Calculated properties

[r2SCAN with HSE06 band edges] Rb2NaHoF6 in I4/m, tetragonal, antisite Na on the Rb sublattice, growth conditions most conducive to defect formation: charge-state +1 formation energy (E_F at the VB maximum) = -1.27 eV, charge-state 0 formation energy (E_F at the VB maximum) = 0.85 eV, charge-state -1 formation energy (E_F at the VB maximum) = 9.42 eV, charge-state -2 formation energy (E_F at the VB maximum) = 18.45 eV
[r2SCAN with HSE06 band edges] AgCd2GaS4 in I-42m, tetragonal, Cd vacancy, growth conditions most conducive to defect formation (remark: further charges may be stable): charge-state -2 formation energy (E_F at the VB maximum) = 3.77 eV
[r2SCAN+rVV10 with HSE06 band edges] La4Bi2S9 in Pnma, orthorhombic, Zr dopant on a La site, 4c site at fractional coordinates (0.05, 0.25, 0.24), growth optimized for forming this defect: charge-state +1 formation energy (E_F at the VB maximum) = 0.19 eV, charge-state -1 formation energy (E_F at the VB maximum) = 3.30 eV
[r2SCAN with HSE06 band edges] La2ZnPdO6 in P21/c, monoclinic, Mg dopant on a La site, at the chemical potentials of the host's decomposition phases: charge-state +1 formation energy (E_F at the VB maximum) = 3.04 eV, charge-state -1 formation energy (E_F at the VB maximum) = 3.92 eV
[r2SCAN+rVV10 with HSE06 band edges] Cu2MgSnTe4 in I-42m, tetragonal, Sb dopant on a Sn site, growth conditions most conducive to defect formation: charge-state +1 formation energy (E_F at the VB maximum) = 0.34 eV, charge-state 0 formation energy (E_F at the VB maximum) = 0.75 eV, charge-state -1 formation energy (E_F at the VB maximum) = 1.59 eV
[r2SCAN+rVV10 with HSE06 band edges] Hf2TeS6 in C2/m, monoclinic, F dopant on a S site, most favourable growth environment for this defect, position 4i, (x, y, z) = (0.49, 0, 0.74) (remark: further charges may be stable): charge-state +1 formation energy (E_F at the VB maximum) = -0.05 eV, charge-state -1 formation energy (E_F at the VB maximum) = 2.17 eV
[r2SCAN with HSE06 band edges] Ca2Sn in Pnma, N on Sn's site, in the growth that favours it most: charge-state +1 formation energy (E_F at the VB maximum) = 1.55 eV, charge-state 0 formation energy (E_F at the VB maximum) = 1.69 eV, charge-state -1 formation energy (E_F at the VB maximum) = 2.34 eV
[r2SCAN+rVV10 with HSE06 band edges] CdIn2GeAs4 in I-42m, tetragonal, As vacancy, growth conditions most conducive to defect formation: charge-state +3 formation energy (E_F at the VB maximum) = 2.30 eV, charge-state +2 formation energy (E_F at the VB maximum) = 2.22 eV, charge-state +1 formation energy (E_F at the VB maximum) = 1.75 eV, charge-state 0 formation energy (E_F at the VB maximum) = 2.06 eV, charge-state -1 formation energy (E_F at the VB maximum) = 2.51 eV, charge-state -2 formation energy (E_F at the VB maximum) = 3.72 eV
[r2SCAN with HSE06 band edges] MgMoN2 in P63/mmc, Mo on Mg's site, in the growth that favours it most (remark: further charges may be stable): charge-state +2 formation energy (E_F at the VB maximum) = 1.77 eV, charge-state +1 formation energy (E_F at the VB maximum) = 1.56 eV
[r2SCAN with HSE06 band edges] columbite-type ZnV2O6, Li dopant on a Zn site, growth conditions most conducive to defect formation: charge-state -1 formation energy (E_F at the VB maximum) = 2.46 eV
[r2SCAN+rVV10 with HSE06 band edges] zinc-blende InAs in F-43m, interstitial Cu, in the growth that favours it most: charge-state +1 formation energy (E_F at the VB maximum) = 0.63 eV, charge-state 0 formation energy (E_F at the VB maximum) = 1.05 eV
[r2SCAN with HSE06 band edges] Ruddlesden-Popper Sr2HfO4 in I4/mmm, tetragonal, La dopant on a Sr site, growth conditions most conducive to defect formation (remark: further charges may be stable; The perfect crystal gains by a distortion that a defect or a carrier set off in another calculation, so it is probably unstable at 0 K, and these numbers are for the undistorted form): charge-state +1 formation energy (E_F at the VB maximum) = -4.09 eV